[r²SCAN] La2Ru2Si in C2/c: color coordinate L* = 79, a* = -1, b* (CIELAB color) = 1, CIELAB chroma C* = 1
[r²SCAN] Al2InPt2PdZr3 in Amm2: color coordinate L* = 81, a* = -2, b* (CIELAB color) = 6, CIELAB chroma C* = 6
[r²SCAN] Ru2Mg3La2 in C2/m: color coordinate L* = 81, a* = 0.00, b* (CIELAB color) = 1, CIELAB chroma C* = 1
[r²SCAN] PtFe2Cr in I4/mmm: color coordinate L* = 80, a* = 1, b* (CIELAB color) = 0.00, CIELAB chroma C* = 1
[r²SCAN] Al6Ga2La in P4/mmm: color coordinate L* = 89, a* = 0.00, b* (CIELAB color) = -1, CIELAB chroma C* = 1
[r²SCAN] La2AuAl7 in P4mm: color coordinate L* = 82, a* = 1, b* (CIELAB color) = 1, CIELAB chroma C* = 2
[r²SCAN] Zn7Au6 in R-3m: color coordinate L* = 88, a* = 1, b* (CIELAB color) = 0.00, CIELAB chroma C* = 1
[r²SCAN] Rh2SrP2 in I4/mmm: color coordinate L* = 69, a* = 5, b* (CIELAB color) = 3, CIELAB chroma C* = 6
[r2SCAN+U] MnIO2 in R-3m: color coordinate L* = 73, a* = 0.00, b* (CIELAB color) = 34, CIELAB chroma C* = 34
[r²SCAN] CaIr3Si7 in R-3c: color coordinate L* = 71, a* = 2, b* (CIELAB color) = -1, CIELAB chroma C* = 2
[r²SCAN] Ni7Sc3B2 in P63/mmc: color coordinate L* = 81, a* = 1, b* (CIELAB color) = 6, CIELAB chroma C* = 6
[r2SCAN+rVV10] YCaBa2Te4 in P2/m: color coordinate L* = 48, a* = 0.00, b* (CIELAB color) = -14, CIELAB chroma C* = 14
[r²SCAN] CuZrAs2 in I4/mmm: color coordinate L* = 79, a* = 0.00, b* (CIELAB color) = 3, CIELAB chroma C* = 3
[r²SCAN] LaYPt4In2 in P-6m2: color coordinate L* = 74, a* = 3, b* (CIELAB color) = 4, CIELAB chroma C* = 5
[r²SCAN] BaLa2Ga6 in P6/mmm: color coordinate L* = 71, a* = -3, b* (CIELAB color) = -5, CIELAB chroma C* = 5
[r²SCAN] AlPdHf in Pnma: color coordinate L* = 76, a* = 4, b* (CIELAB color) = 3, CIELAB chroma C* = 5
[r2SCAN+rVV10] Y6Sb3PSe2 in C2/m: color coordinate L* = 63, a* = 2, b* (CIELAB color) = -5, CIELAB chroma C* = 5
[r²SCAN] Ba2AuAl4Si3 in P-4m2: color coordinate L* = 79, a* = 1, b* (CIELAB color) = 1, CIELAB chroma C* = 1
[r²SCAN] Pr5B2C5 in P4/ncc: color coordinate L* = 63, a* = 2, b* (CIELAB color) = 2, CIELAB chroma C* = 3
[r²SCAN] PtRhFe2 in P4/mmm: color coordinate L* = 86, a* = -1, b* (CIELAB color) = 0.00, CIELAB chroma C* = 1
[r²SCAN] GaPdY in P-6m2: color coordinate L* = 84, a* = -6, b* (CIELAB color) = 17, CIELAB chroma C* = 18
[r²SCAN] GaPt4Si3 in Pm: color coordinate L* = 73, a* = 1, b* (CIELAB color) = -4, CIELAB chroma C* = 4
[r²SCAN] La2MgNi4Sn3 in P-4m2: color coordinate L* = 73, a* = 3, b* (CIELAB color) = 4, CIELAB chroma C* = 5
[r²SCAN] Au4AgMg in C2/m: color coordinate L* = 90, a* = -4, b* (CIELAB color) = 23, CIELAB chroma C* = 24
[r²SCAN] AuIrLa2C in P4/mmm: color coordinate L* = 74, a* = 2, b* (CIELAB color) = 2, CIELAB chroma C* = 3
[r²SCAN] Pt2FeHf in I4/mmm: color coordinate L* = 78, a* = 2, b* (CIELAB color) = 0.00, CIELAB chroma C* = 2
[r²SCAN] GaNi9Si2 in P4/mmm: color coordinate L* = 86, a* = -2, b* (CIELAB color) = 4, CIELAB chroma C* = 4
[r²SCAN] tantalum diarsenide (TaAs2) in C2/m: color coordinate L* = 75, a* = -1, b* (CIELAB color) = 0.00, CIELAB chroma C* = 1
[r²SCAN] RuCoMg2La6 in Fm-3m: color coordinate L* = 79, a* = -2, b* (CIELAB color) = 12, CIELAB chroma C* = 12
[r²SCAN] Au2YGe2 in I4/mmm: color coordinate L* = 77, a* = -1, b* (CIELAB color) = -1, CIELAB chroma C* = 2
[r²SCAN] Au5IrSc6 in Cmmm: color coordinate L* = 67, a* = 14, b* (CIELAB color) = 16, CIELAB chroma C* = 21
[r²SCAN] GaCuLa in Pnma: color coordinate L* = 79, a* = 0.00, b* (CIELAB color) = -3, CIELAB chroma C* = 3